Simulation summary

1. Na2LiAu3C6 (R32): GGA-PBEsol V/N 19.3 Å³/atom